First-principles data

formula  symmetry  case  theory  remark  ⁷³Ge NQCC (eQV_zz/h) [MHz]  ∫(ρ↑ − ρ↓) dV over the atom's Voronoi cell [electrons]
α-quartz GeO2  P3121  vacancy of O next to interstitial H, charge 0, spin 1/2, about C1 symmetry, nucleus: Ge with 3 O at 1.78 to 2.17 Å, 2.78 Å from the atom with the most spin  PBEsol on HSE06 geometries  this charge is never the stable one  -93.2  0.201
quartz (silica)  P3_221  (C_Si + Ge_Si) complex, charge +1, spin 1/2, about C1 symmetry, nucleus: Ge with 4 O at 1.71 to 1.82 Å, part of the defect, 4.14 Å from the atom with the most spin  PBEsol on HSE06 geometries  -  -53.2  0.000